Na3PTe4 (Pmn21) was studied in DFT (PBEsol), where its theoretical VBM–CBM gap equals 0.85 eV.
Within DFT-LDA, VAlO3 (P63/mmc) is found to have a theoretical VBM–CBM gap of 0.00 eV.
Within DFT (PBEsol), orthorhombic Al8Cu3NiRu4 (Amm2, #38) (+1% equibiaxial strain in (010)) is found to have a theoretical VBM–CBM gap of 0.00 eV.
Nb5Ir (C2/m) was studied in HISS, where its theoretical VBM–CBM gap equals 0.00 eV.